HSE06 on r2SCAN+rVV10 geometries run on polar orthorhombic (Pca21) ZrO2 with La on 6.25% of the cation sites and compensating vacancies on 1.56% of the O sites, ε = +2% (biaxial), (001) film, Zr30La2O63 SQS supercell, uniform P reversal, oxygen moving across the cation planes via a Pbcm structure finished: theoretical band gap (at the transition state) = 4.60 eV
binary-encounter-Bethe (BEB) theory on G0W0 levels//ωB97X-D3(BJ) run on gaseous SiEt(OMe), name: ethyl(methoxo)silicon (remark: not checked against measurements) finished: electron-impact ionization rate coefficient (Maxwellian electrons, kT = 2 eV) = 5.5e-16 m³/s, electron-impact ionization rate coefficient (Maxwellian electrons, kT = 3 eV) = 3.7e-15 m³/s, electron-impact ionization rate coefficient (Maxwellian electrons, kT = 5 eV) = 2.2e-14 m³/s, electron-impact ionization rate coefficient (Maxwellian electrons, kT = 10 eV) = 1.1e-13 m³/s
HSE06 hybrid DFT run on arsenic vacancy (V_As) close to the interface of indium-terminated InAs(001) with HfO2, IF 1, upper cation-terminated (001) InAs face against HfO2, depth 1.9 Å in InAs, NN: 4 In (remark: one site in one model; this method missed its lab check) finished: isotropic In-115 hyperfine coupling of the atom with the most spin (charge state -4) = 3218.8 MHz
r2SCAN with half a core hole run on amorphous indium gallium zinc oxide with an atomic ratio of In:Ga:Zn = 3:2:1, O atom (neighbours In at 2.18 Å (which has 5 O), In at 2.26 Å (6 O), In at 2.28 Å (6 O), In at 2.32 Å (5 O); 2.53 Å from the defect) at an O vacancy (charge +2; the missing O was bonded to 4 In; nearest metals In at 2.3 Å, In at 2.4 Å, In at 2.6 Å, In at 2.7 Å and Ga at 3.3 Å), spectral broadening 1 eV, measured ZnO peak used as the energy calibration standard (remark: such values missed their lab check; a learned potential made the glass; the structure isn't a minimum in HSE06) finished: onset of the O K-edge absorption (where the cross-section reaches 0.25 Mb) = 530.76 eV, centroid of the O K-edge absorption (over 528 to 548 eV) = 538.16 eV, peak energy of the O K-edge absorption (1st of 3 peaks) = 532.9 eV, peak energy of the O K-edge absorption (2nd of 3 peaks) = 536.0 eV, peak energy of the O K-edge absorption (3rd of 3 peaks) = 539.2 eV
PBEsol on HSE06 geometries run on wurtzite GaN (space group P63mc), Mn on Ga's site next to interstitial H, charge +1, spin 2, about Cs symmetry, nucleus: Ga with 4 N at 1.92 to 1.99 Å, 2.78 Å from the atom with the most spin (remark: the isotropic part lacks core polarization) finished: isotropic ⁶⁹Ga hyperfine coupling a = 16.2 MHz, axial ⁶⁹Ga hyperfine coupling b (A∥ = a + 2b) = 1.22 MHz
HSE06//r2SCAN+rVV10 run on 6.5 H atoms nm⁻² on initially bare Si0.5Ge0.5(100) with p(2×2) buckled dimers, removal of one surface atom as GeH(g), surface area of 1.23 nm² per cell (remark: not checked against measurements; an upper bound; one random arrangement of the alloy) finished: removal energy (at the easiest site found, with any ligands taken from the surface) = 5.79 eV
r2SCAN on HSE06 geometries run on quartz (silica) (space group P3221, #154), germanium-for-silicon substitution paired with a magnesium-for-silicon substitution, charge -1, spin 1/2, about C1 symmetry, nucleus: O with 1 Si at 1.61 Å and 1 Ge at 1.74 Å, 2.86 Å from the atom with the most spin (remark: HSE06, which gave the structure, may spread the hole too far) finished: quadrupole coupling eQVzz/h of ¹⁷O = -6.39 MHz, net spin on the atom (in its Voronoi cell) = 0.026 electrons
HSE06 on r2SCAN geometries run on Ga-Zn-O in the amorphous phase (Ga:Zn at. ratio 5:1), Ga atom (neighbours O at 1.87, 1.93, 1.98 and 2.10 Å; H at 1.54 Å; nearest metal Ga at 2.89 Å; 1.54 Å from the defect) at an O vacancy holding one H (charge -1; as H on metal; the missing O was bonded to 3 Ga; nearest metals Ga at 1.6 Å, Ga at 1.7 Å, Ga at 2.2 Å, Ga at 3.2 Å and Ga at 3.3 Å) (remark: such values missed their lab check; a learned potential made the glass; metals trap two of the electrons) finished: quadrupole coupling C_Q of ⁷¹Ga = -27.0 MHz, field-gradient asymmetry η = 0.29
DD-PBE0 on r2SCAN geometries run on gallium interstitial in amorphous LaAlO3, charge state 0, averaged over the lowest-energy site in each cell (remark: not checked against measurements; a learned potential made the glass; charge or spin leaves the guest in some cells) finished: solution energy (against a free Ga atom) = -0.29 eV
transition-state theory on r2SCAN+rVV10 run on single Co atom adsorbed at an A-type, square-microfaceted step of Mg(0001) (remark: this method missed its lab check on barriers; the adatom is metastable, as it's lower once it enters or rearranges the surface) finished: rate per path of hopping on the terrace (25 °C) = 6.3e+10 s⁻¹
r2SCAN meta-GGA run on Ga-Zn-O in the amorphous phase (Ga:Zn at. ratio 2:1), Zn atom (bonded to 4 O; 2.70 Å from the defect) at an O vacancy holding two H (charge +2; as one H on metal and a hydroxyl; the missing O was bonded to 2 Ga and 1 Zn; nearest metals Ga at 1.7 Å, Zn at 2.0 Å, Ga at 2.5 Å, Zn at 2.9 Å and Ga at 3.1 Å) (remark: not checked against measurements; a learned potential made the glass; includes a lasting rearrangement of the glass; without the cell's charged background, about 0.2 eV higher per unit of positive charge; with the core hole its sign may differ) finished: initial-state Zn 1s binding-energy shift (relative to its element's mean in the defect-free film) = 0.48 eV, initial-state Zn 1s binding-energy shift (relative to the same atom without the defect) = 0.23 eV
RPBE on rescaled r2SCAN geometries run on AuAl2 (space group Fm-3m), free-standing 0.5 nm thick (100) film, 3 atomic layers, both faces Al-terminated, 300 K, current along [011] (remark: not checked against measurements) finished: ballistic conductance per width = 6.83 G₀/nm, ballistic conductance per cross-sectional area = 1.04 ×10¹⁵ S/m², ratio to the bulk's ballistic conductance per area = 1.49, ratio to the bulk's conductivity (at the same constant relaxation time) = 1.19
r2SCAN meta-GGA run on cobalt disilicide (space group Fm-3m, #225), tungsten interstitial defect paired with a cobalt vacancy, in a hole beside the vacant site (remark: not checked against measurements) finished: formation energy relative to that of off-center W on Co's site = -0.31 eV, formation energy relative to that of W's most stable site (extreme Co-rich limit, where a native defect costs no energy) = 1.48 eV, formation energy relative to that of W's most stable site (extreme Si-rich limit, where a native defect costs no energy) = 0.39 eV, formation energy relative to that of W's most stable site (chemical potentials midway between their two extremes) = 0.86 eV
LC-ωPBE-D3(BJ)/SMD//B3LYP-D4 run on hydrolytic Si–O cleavage facilitated by aqueous F⁻ in a SiF3-OSi(OH)3 cluster representing SiO2, with 3 extra explicit water molecules and 1 M etchant, via an associative route (remark: this method missed its lab check) finished: Gibbs energy of the reactant complex relative to the separated reactants (25 °C) = 9.1 kJ/mol, Gibbs energy of the first intermediate relative to the separated reactants (adduct, 25 °C) = -26.8 kJ/mol, Gibbs energy of the second transition state relative to the separated reactants (Si-O forms, 25 °C) = 7.3 kJ/mol, Gibbs energy of the second intermediate relative to the separated reactants (adduct, 25 °C) = -5.3 kJ/mol, Gibbs energy of the third transition state relative to the separated reactants (H transfer, 25 °C) = 11.6 kJ/mol, Gibbs energy of the third intermediate relative to the separated reactants (adduct, 25 °C) = 12.3 kJ/mol
DFT (PBEsol) run on substitutional S–V_Rh pair diffusion along the Σ3 (112)[1-10] symmetric tilt grain boundary in CsCl-type RhAl (remark: not checked against measurements) finished: segregation energy from the same defect in bulk RhAl (negative if bound) = -1.71 eV
harmonic transition-state theory on rev-vdW-DF2 run on reaction Ni(tmeda)Cl* → NiCl* + tmeda* on Al-terminated Ni2Al3(10-11), tmeda: tetramethylethylenediamine (remark: this method missed its lab check on barriers; the saddle is mainly another motion than the bond's breaking) finished: log10 of the forward rate constant in s⁻¹ (200 °C) = 6.9, log10 of the forward rate constant in s⁻¹ (300 °C) = 8.0, log10 of the forward rate constant in s⁻¹ (400 °C) = 8.8, log10 of the backward rate constant in s⁻¹ (300 °C, per site at unit coverages) = 9.6
ωB97M-V//ωB97X-D3(BJ) run on gas-phase dissociative electron attachment e⁻ + NiH(dmamp) → NiH⁻ + dmamp, dmamp: 1-dimethylamino-2-methyl-2-propoxo (remark: not checked against measurements; a ground state's spin is unsure) finished: thermochemical threshold energy at 0 K = 3.26 eV
rev-vdW-DF2 run on BH2 adsorbed on the Ir(111) surface precovered with 7.8 × 10^14 Cl atoms/cm², in-plane cell area 1.03 nm² (remark: this method missed its lab check on clean surfaces; the layer rearranges into a higher form than its reference, and a lower one may exist; an adsorbed state may be short-lived; the search may have missed a lower arrangement of the layer) finished: formation energy (against BH3(g) and H2(g)) = -1.55 eV, change in adsorption energy from the clean surface (positive if weaker) = 0.73 eV
r2SCAN+rVV10 run on clean GaAs(001)-c(4×4)β, reaction SbH3(g) → SbH2* + H* (dissociative adsorption) at the two atoms of one dimer (bare As and bare As), the dimer is the middle one of its block, 1.28 nm² cell (remark: not checked against measurements; other bonds change too) finished: reaction energy (from the separated reactants to the product) = 0.66 eV
DFT (PBEsol) run on bare W(110), band of the Mo-O stretch of O bonded to Mo and W (mixed with the W-O stretch of O bonded to Mo and W; one mode per cell) at the reacting site after the step MoO2Cl2 → MoO2Cl* + Cl*, 1.1 nm² cell (remark: the product may have lower forms) finished: mean length of the stretching bonds = 1.866 Å
PBEsol on r2SCAN geometries run on TiSi2 (space group Fddd), V on Si's site (remark: not checked against measurements) finished: solution energy (against bulk V and bulk Si) = 1.49 eV
r2SCAN on HSE06 geometries run on IGZO (space group P2/m, #10), tungsten-for-indium substitution paired with a zinc antisite on the gallium site, Ga and Zn ordered in rows, charge +1, spin 1/2, on the In site with 6 O at a mean 2.19 Å, about C1 symmetry, nucleus: Zn with 5 O at 1.96 to 2.25 Å, part of the defect, 3.68 Å from the atom with the most spin (remark: the isotropic part lacks core polarization) finished: isotropic ⁶⁷Zn hyperfine coupling a = 1.64 MHz, axial ⁶⁷Zn hyperfine coupling b (A∥ = a + 2b) = 0.08 MHz
rev-vdW-DF2 run on surface reaction CH3CH2I_ads → C2H5_ads + I_ads on Rh(111) with 5.0 × 10¹⁴ cm⁻² of preadsorbed I, in-plane cell area 1.01 nm² (remark: not checked against measurements) finished: reaction energy (each species adsorbed separately) = -0.34 eV
HSE06 hybrid DFT run on hexagonal La2O3 (space group P-3m1), Y on La's site, charge +1, spin 1/2, about C1 symmetry, nucleus: O with 1 Y at 2.26 Å and 3 La at 2.38 to 2.52 Å, 2.96 Å from the atom with the most spin finished: principal ¹⁷O hyperfine value (smallest in size) = 2.22 MHz, principal ¹⁷O hyperfine value (middle in size) = 2.39 MHz, principal ¹⁷O hyperfine value (largest in size) = -25.4 MHz, core-polarization part of the isotropic ¹⁷O hyperfine coupling = 7.88 MHz
PBEsol on HSE06 geometries run on a-HfO2 on a-InGa3Zn2O8, model's 4 O atoms bonded to three Hf and one Zn in the amorphous HfO2 in a stack (remark: atoms' shifts narrowly missed their lab check; one small model of the interface) finished: mean initial-state O 1s binding-energy shift (relative to the mean line inside the amorphous HfO2) = 0.30 eV, lowest initial-state O 1s binding-energy shift (relative to the mean line inside the amorphous HfO2) = 0.21 eV, highest initial-state O 1s binding-energy shift (relative to the mean line inside the amorphous HfO2) = 0.44 eV
RPBE on rescaled r2SCAN geometries run on copper (space group Fm-3m, #225), Rh_Cu-H_i pair, supercell size: 108 sites (remark: not checked against measurements; only an order of magnitude, with no vibrational entropy) finished: log10 of the equilibrium pairing constant (the pairs' concentration over the product of the lone atoms', all per host atom, in dilute solution at 100 °C) = 4.2, log10 of the equilibrium pairing constant (the pairs' concentration over the product of the lone atoms', all per host atom, in dilute solution at 400 °C) = 2.7
ωB97M-V/SMD//B3LYP-D4 run on reaction of the SiGe model cluster Ge(SiH3)2(OH)-SiH3 with HF2⁻ and NH4⁺ in water that breaks the Ge–Si bond, reactants plus 3 explicit H2O, preformed etchant complex conc. 1 M, direct non-adduct route (remark: this method missed its lab check) finished: Gibbs energy of the reactant complex relative to the separated reactants (25 °C) = 21.6 kJ/mol, Gibbs energy of the intermediate relative to the separated reactants (with the bond broken and a new group on the center, 25 °C) = 154.7 kJ/mol, Gibbs energy of the product complex relative to the separated reactants (25 °C) = -9.3 kJ/mol
RPBE//r2SCAN+rVV10 run on hydroxylated α-Al2O3(0001) with 15.3 bridging OH/nm², reaction O-H* + Cu(acac)2 → O-Cu(acac)* + Hacac (first ligand exchange), A = 1.37 nm² per surface cell (remark: not checked against measurements) finished: adsorption energy before reaction (negative if bound) = 0.49 eV, reaction energy (from the separated reactants to the separated products) = 1.16 eV, reaction energy (from the separated reactants to the separated products, at the best site found) = 0.95 eV, reaction energy (from the separated reactants to the adsorbed products, before desorption) = 1.70 eV, desorption energy of the gaseous product = -0.54 eV
HSE06 on r2SCAN+rVV10 geometries run on ZnS in the flat-layer P6_3/mmc-type hexagonal structure (planarity imposed), 16.7% of cation sites occupied by Ca, stress-free, Zn40Ca8S48 SQS supercell, one configuration (remark: this method missed its lab check) finished: theoretical band gap (counting any defect levels) = 2.62 eV
r2SCAN+rVV10 run on MgZnSe2 (space group P-4m2), Zr on Mg's site, an ordered alloy (remark: the spin is unsure) finished: unpaired electrons (charge +2) = 0.0, unpaired electrons (charge +1) = 1, unpaired electrons (charge 0) = 2, local moment on the Zr atom (charge +1, in its PAW sphere) = 0.65 μB, local moment on the Zr atom (charge 0, in its PAW sphere) = 1.16 μB
B2GP-PLYP-D3(BJ)//ωB97X-D3(BJ) run on isolated THF adduct NbCl5(thf) with one Cl atom split off to give NbCl4(thf), thf: tetrahydrofuran (remark: not checked against measurements) finished: bond dissociation energy at 0 K = 3.03 eV
PBEsol on r2SCAN geometries run on Pt-for-Ta substitution in amorphous Ta39Al14N47, unweighted average over sites (remark: not checked against measurements; a learned potential made the glass; some hops don't start from their lowest state; some hops differ from the host atom's; sites were chosen for an easy hop of the host's atom) finished: binding energy to a neighbouring Ta vacancy (positive if they attract) = -0.43 eV, activation energy of the vacancy hop relative to Ta's own (barrier difference less binding) = 0.05 eV